Simulation summary

## MgSnN2 (space group P3m1)
RPBE results
remark: without LO-TO splitting
highest optical phonon frequency at Γ: 623 cm⁻¹

## B6C6LaLu (space group R3m, rhombohedral)
DFT-PBEsol results
density of states within about 0.4 eV of the Fermi energy: 0.220 states/eV per atom

## AlGa2N4Sc (space group P-42m, tetragonal), +1% equibiaxial strain in (001)
DFT-PBEsol results
unit cell dimension a: 4.625 Å
unit cell dimension c: 4.457 Å
crystallographic density Dx: 4.657 g/cm³
average nearest-neighbor distance: 1.946 Å
shortest N nearest-neighbour distance: 1.912 Å
longest N–neighbour distance in the first coordination sphere: 2.059 Å

## Ga2InN3 (space group I-4m2, tetragonal), (001) in-plane biaxial strain of +2%, no out-of-plane cell relaxation
GFN1-xTB (tight binding) results
lowest zone-centre optic mode frequency (negative when imaginary): 90.01 cm⁻¹